Crystal; Space group; Functional; Estimated energy separation from the Ce³⁺ 5d state to the conduction band minimum [eV]
B2Gd2GeO8; P2_1/c; r2SCAN+U, at the ground state's structure; 0.88